bare Si(100), with buckled dimers (p(2×2)), one impact of a neutral 50 eV Ar atom, incident at 75° from the normal, on a line that passes 1.56 Å from Si at the top and 1.55 Å from Si 0.7 Å below the top, slab at 0 K / r2SCAN+rVV10 on r2SCAN geometries (remark: not checked against measurements; one trajectory, not a mean; too near zero to tell its sign) / lasting change in total energy on going from the undisturbed target and free incident particle to the relaxed target plus any departed particles at rest: -0.05 eV